First-principles data

| Formula | Symmetry | Case | Functional | Remark | Result | experiment |
|---|---|---|---|---|---|---|
| Al4InLa2Zn3 | No. 38 | - | PBEsol | - | density 5.710 g cm⁻³; mean nearest-neighbour distance 2.670 Å; lattice constant a 6.106 Å; b-axis lattice constant 6.101 Å; length of lattice vector c 10.88 Å; ⟨dNN⟩ (Zn site, 5-fold coordination) 2.552 Å | - |
| caesium hexachloroniobate(V) | No. 148 | at 8 GPa | M06-2X | - | theoretical direct gap Eg,dir 6.062 eV | - |
| AsB2Sb | No. 115 | -1.5% uniaxial strain along [001] | PBEsol | - | energy difference ΔE with respect to the unstrained lattice 2.225 meV/atom; uniaxial stress (tension positive) -2.966 GPa | - |
| germanium ditelluride | No. 60 | +6.75% shear strain between [100] and [001] | PBEsol | without LO-TO splitting | top zone-centre optical mode 154 1/cm | - |
| BiIn2LaTe4 | No. 10 | +1.2% biaxial strain in the (001) plane | r2SCAN | - | energy difference ΔE with respect to the unstrained lattice 1.464 meV/atom; half-trace of the in-plane stress tensor (compression negative) 0.539 GPa | - |
| Mg2Zn2SeS3 | C2 | - | evGW0@r2SCAN | - | theoretical bandgap 4.32 eV | - |
| Sr2PbSnO6 | P21/c | at 8 GPa | r2SCAN | - | minimum optical phonon frequency ω_min at the Γ point (imaginary modes negative) 87.53 1/cm | - |
| RuPtAgAl3 | Amm2 | - | BEEF-vdW | - | mean density of states in a window of roughly ±0.2 eV centred on EF 0.497 states/eV per atom | - |
| GeNbRh | No. 216 | +1% uniaxial strain along [110] | PBEsol | - | energy difference ΔE with respect to the unstrained lattice 1.043 meV/atom; uniaxial stress (tension positive) 2.116 GPa | - |
| ZrNb2W | P4/mmm | - | HISS | - | theoretical bandgap 0.00 eV | - |
| palladium(IV) fluoride | No. 43 | +2.4% biaxial strain in the (001) plane | PBEsol | - | minimum optical phonon frequency ω_min at the Γ point (imaginary modes negative) 44.28 1/cm | - |
| Fe2OS3Zn2 | No. 21 | - | PET-OMat-S (machine-learned potential) | - | compression modulus 83 GPa | - |
| CGaSc2Y | No. 123 | - | AM05 | - | formation energy per atom -0.60 eV per atom | - |
| Cd2InPd9 | No. 164 | - | PET-MAD-S 1.6 (machine-learned potential) | - | compression modulus 140 GPa | - |
| Mn2Si2Y | No. 139 | on the lattice of ScMn2Si2 | mBEEF | - | magnetic moment 0.85 Bohr magnetons per atom | - |
| B2 IrAl | Pm-3m | +2.25% biaxial strain in the (110) plane | r2SCAN | - | density 13.22 g cm⁻³; mean nearest-neighbour distance 2.582 Å; minimum first-shell coordination distance d_min of Al 2.582 Å; distance from aluminum to the furthest atom in its first coordination sphere 2.650 Å; strain component in the direction normal to (110) -1.750 % | unstrained IrAl (Pm-3m): density = 13.709 g/cm³ (X-ray) |
| Mg4S4SeTeZn2 | No. 8 | - | PBEsol | - | minimum optical phonon frequency ω_min at the Γ point (imaginary modes negative) 56.99 1/cm | - |
| CaO8Zn7 | No. 156 | - | AM05 | - | hole effective mass (harmonic mean over directions) 0.621 mₑ | - |
| Cs2PbSb2 | No. 72 | - | PBEsol | - | formation energy per atom -0.28 eV per atom | - |
| lead(II) zirconate | No. 11 | - | PBEsol | - | orientationally averaged electronic relative permittivity εr,∞ 6.463; directionally averaged long-wavelength refractive index 2.542 | PbZrO3 (Pbam): electronic permittivity = 4.8, refractive index = 2.2 (at 589 nm, greatest principal value) |
| H6LuRh | No. 166 | - | r2SCAN | - | density 7.493 g cm⁻³; mean nearest-neighbour distance 1.722 Å; lattice constant a 4.339 Å; length of lattice vector c 11.58 Å; ⟨dNN⟩ (Lu site, 12-fold coordination) 2.389 Å | - |
| Cd3Te4Zn | No. 160 | - | PBEsol | - | compression modulus 43 GPa | - |
| Ag4AsBa2Sb3Sr2 | No. 8 | - | r2SCAN | doubtful: the gap is so narrow that the bands may be inverted | hole effective mass (harmonic mean over directions) 0.081 mₑ | - |
| AlNb6W | No. 200 | - | PBEsol | - | mean density of states in a window of roughly ±0.2 eV centred on EF 0.779 states/eV per atom; GH 75.87 GPa; Young's modulus (Voigt–Reuss–Hill average) 201.2 GPa; stiffness matrix element C11 324.7 GPa; stiffness matrix element C12 126.6 GPa; stiffness matrix element C44 63.43 GPa | - |